r²SCAN on r²SCAN+rVV10 geometries gives a W atom (bonded to 6 F, and to As of the surface) of intact adsorbed WF6 on bare, unpassivated (110) GaAs (coverage 0.74 per nm²) a net Bader charge of the tungsten atom in the ground state of 3.17 e.

r²SCAN on r²SCAN+rVV10 geometries predicts that a surface W atom (bonded to 10 W, and to N of the adsorbate; 0.1 Å above the adsorbate-free surface's top heavy atom; one of 2 alike) beside intact adsorbed NH2 on pristine tungsten (110) substrate (coverage 0.88 per nm²) (remark: at best metastable, as a reacted form is lower) has a net Bader charge of the tungsten atom in the ground state of 0.29 e and an atoms-in-molecules (AIM) charge on W with the core vacancy present and its charge counted of -0.29 e.

r²SCAN on r²SCAN+rVV10 geometries predicts that a W atom (bonded to 6 C) of intact adsorbed W(CO)6 on adsorbate-free β-Si₃N₄(0001) (coverage 0.67 per nm²) (remark: the surface is metastable, as it has a lower form) has a net Bader charge of the tungsten atom in the ground state of 1.61 e, an atoms-in-molecules (AIM) charge on W with the core vacancy present and its charge counted of 1.29 e and a gain in QTAIM electron population of the adsorbate due to the core hole (exaggerates the charge transfer) of 0.37.

r²SCAN gives an W atom inserted into amorphous Zr₂Al₂O₇ (charge 0, mean over cells' lowest sites) (remark: a learned potential made the glass; an electronic state is unsure) a Bader effective charge of W, positive for electron loss of 1.31 e and a total spin moment of the cell of 0.0 Bohr magnetons.

r²SCAN gives interstitial W in Nb2N (P-31m) a QTAIM atomic charge q(W) of -1.07 e, a local magnetic moment on W of 0 Bohr magnetons, a relaxation volume of 20.6 Å³ and a shortest W-Nb interatomic distance of 2.26 Å.

r²SCAN on r²SCAN+rVV10 geometries predicts that a W atom (in F5W; bonded to 5 F, and to O of the surface) of the adsorbed product of the step O-H* + WF6 → O-WF5* + HF on hydroxylated (010) surface of β-Ga₂O₃ with OH densities of 5.8 nm⁻² (terminal) and 5.8 nm⁻² (bridging) (coverage 0.73 per nm²) (remark: the product may have lower forms) has a net Bader charge of the tungsten atom in the ground state of 3.33 e.

r²SCAN gives W on Hf's site next to a vacancy of Zr in HfZrO4 (Pc) (polar orthorhombic phase, Hf and Zr in alternate (001) planes, charge 0, atom: W with 7 O at 1.77 to 2.21 Å, part of the defect) a net Bader charge on W in the ground state of 3.02 e.